## clean Pt(111) compared with amorphous SiO2 with an OH density of 4.1 nm⁻², initial uptake of dichlorobis(cyclopentadienyl)hafnium with no inhibitor, p_precursor = 10 Pa
transition-state theory on rev-vdW-DF2//r²SCAN+rVV10 (no better than guessing on published processes) results
remark: this method missed its lab check on sticking probabilities; first steps on ideal surfaces, not a film's selectivity; one patch of a glass that a learned potential made; the reference surface relaxed to a lower form; the slab has a lower form; this approach missed its lab check on selectivity; uptake on Pt(111) may be too high; uptake on SiO2 may be too low
log10(R_Pt(111)/R_SiO2) for uptake at 150 °C: 3.9
log10(R_Pt(111)/R_SiO2) for uptake at 250 °C: 4.5
log10(R_Pt(111)/R_SiO2) for uptake at 350 °C: 4.9